{"formula": "cubic diamond (carbon)", "case": "substitutional Be atom adjacent to a substitutional O atom (Be_C–O_C), charge -1, spin 1/2, about Cs symmetry, nucleus: C with 4 C at 1.48 to 1.55 Å, 1.48 Å from the atom with the most spin, mean of 2 alike", "xc": "HSE06", "¹³C hyperfine tensor eigenvalue with the smallest absolute value [MHz]": -26.5, "intermediate-magnitude principal value of the ¹³C hyperfine tensor [MHz]": -28.9, "¹³C hyperfine tensor eigenvalue with the largest absolute value [MHz]": -30.3, "core-polarization contribution to the ¹³C isotropic hyperfine coupling constant [MHz]": 3.47}
{"formula": "4H-SiC", "sg": "P63mc", "case": "Mg on Si's site next to vanadium (V, which isn't a vacancy) on Si's site, 4H polytype, charge +1, spin 1, on the hexagonal site of Si and the quasi-cubic site of Si, about Cs symmetry, nucleus: C with 3 Si at 1.85 to 1.86 Å and 1 Mg at 2.16 Å, 3.41 Å from the atom with the most spin", "xc": "HSE06", "¹³C hyperfine tensor eigenvalue with the smallest absolute value [MHz]": 2.99, "intermediate-magnitude principal value of the ¹³C hyperfine tensor [MHz]": 4.16, "¹³C hyperfine tensor eigenvalue with the largest absolute value [MHz]": 53.6, "core-polarization contribution to the ¹³C isotropic hyperfine coupling constant [MHz]": -19.7}